Calculated properties

| Crystal | Symmetry | Case | Functional | Remark | Result |
|---|---|---|---|---|---|
| InPO4 | I-4 | neutral P vacancy, 30-atom cell | DFT (PBEsol) | doubtful: two programs disagree under PBEsol | total magnetization of the cell 1 Bohr magnetons |
| Mo$_{3}$VSe$_{8}$ | P$\bar{6}$m2 | Vac$_{\mathrm{Se}}^{0}$ center (site 4 of 4), periodic cell with 36 atoms | DFT (r2SCAN) | - | total magnetization of the cell 2.972 Bohr magnetons; highest spin magnetic moment among all atomic sites 1.090 Bohr magnetons |
| Mg$_{3}$V$_{2}$O$_{8}$ | Cmce | Na$_{\mathrm{V}}$ center, on 1 of 4 sublattice sites | DFT (PBEsol) | - | total magnetization of the cell 4 Bohr magnetons; highest spin magnetic moment among all atomic sites 0.917 Bohr magnetons |
| Tl2MoO4 | C2 | Pb substituting for Tl (6-fold site), 1 in 8 | DFT (PBEsol) | doubtful | total magnetization of the cell 0.500 Bohr magnetons; highest spin magnetic moment among all atomic sites 0.043 Bohr magnetons |
| Ag2InGaO4 | P-3m1 | P substituting for O (next to 1 Ag and 3 Ga), 1 in 16 | DFT (PBEsol) | doubtful | total magnetization of the cell 0.377 Bohr magnetons; highest spin magnetic moment among all atomic sites 0.091 Bohr magnetons |
| Zn$_{2}$In$_{2}$O$_{5}$ | R3m | N$_{\mathrm{O}}$ center (site 5 of 5), on 1 of 20 sublattice sites | DFT (r2SCAN) | - | total magnetization of the cell 1 Bohr magnetons; highest spin magnetic moment among all atomic sites 0.538 Bohr magnetons |
| TaCl3Br | Immm | S substituting for Br, 1 in 8 | MS1 | - | total magnetization of the cell 0.999 Bohr magnetons; highest spin magnetic moment among all atomic sites 0.352 Bohr magnetons |
| Mg4AlTaO8 | F-43m | W substituting for Ta, 1 in 4 | DFT (r2SCAN) | - | total magnetization of the cell 1 Bohr magnetons |